Simulation summary

| formula | theory | remark | result |
|---|---|---|---|
| Pt3La–a-ZrO2 interface | r²SCAN | a learned potential made the glass; this method failed a lab check: effective work function on HfO₂ | Φm,eff 4.231 eV |
| crystalline Ti–a-HfSiO4 interface, interfacial oxygen 4.5 nm⁻² | r²SCAN | a learned potential made the glass; this method failed its lab check | Φm,eff 3.929 eV |
| AuMo on amorphous SiO2 | r²SCAN | a learned potential made the glass | Φm,eff 4.253 eV; separated-electrode WF 4.611 eV; ideal work of separation with unrelaxed surfaces 0.214 J m⁻² |
| largely disordered HfRu–a-HfSiO4 interface, interfacial oxygen 4.5 nm⁻² | r²SCAN | a learned potential made the glass; this method failed its lab check | Φm,eff 4.279 eV |
| In3Ir on amorphous Al2O3 | r²SCAN | a learned potential made the glass; this method failed a lab check: effective work function on HfO₂ | Φm,eff 3.915 eV |
| crystalline Au–a-ZrO2 interface, interfacial oxygen 7 nm⁻² | r²SCAN | a learned potential made the glass; this method failed its lab check | Φm,eff 6.636 eV |
| largely disordered LuTi–a-Al2O3 interface, interfacial oxygen 2 nm⁻² | r²SCAN | a learned potential made the glass; this method failed its lab check | Φm,eff 3.496 eV |
| crystalline PtRe–a-HfO2 interface, interfacial oxygen 7 nm⁻² | r²SCAN | a learned potential made the glass; this method failed its lab check | Φm,eff 5.966 eV |
| largely disordered RhZr on amorphous ZrO2 with 4.5 O/nm² between them | r²SCAN | a learned potential made the glass; this method failed its lab check | Φm,eff 3.676 eV |
| Ta3W on amorphous HfO2 | r²SCAN | a learned potential made the glass; this method failed a lab check: effective work function on HfO₂ | Φm,eff 3.731 eV |
| crystalline HfZrN2–a-ZrO2 interface, interfacial oxygen 2 nm⁻² | r²SCAN | a learned potential made the glass; this method failed its lab check | Φm,eff 3.541 eV |
| crystalline W3ZrN4–a-HfO2 interface | r²SCAN | a learned potential made the glass; this method failed its lab check | Φm,eff 4.486 eV |